{"formula": "β-Ag2HgI4", "xc": "DFT-PBEsol", "remark": "doubtful", "static dielectric constant": 9.0}
{"formula": "Al2SeS", "sg": "P-6m2", "case": "on the lattice of Ga2SeS", "xc": "PBE+D3(BJ)", "static dielectric constant": 8.4}
{"formula": "SnS2", "sg": "Fd-3m, No. 227", "case": "uniaxial strain ε = -1% along [110]", "xc": "DFT (r2SCAN)", "static dielectric constant": 12.5, "experiment": "unstrained SnS2 (P-3m1): static permittivity 17.8 (in the basal plane, infrared reflectivity)"}
{"formula": "MgSiO3", "sg": "R32, No. 155", "xc": "DFT-PBEsol", "static dielectric constant": 10.4, "experiment": "MgSiO3 (phase not stated): static permittivity 6 (ceramic, at 1 MHz)"}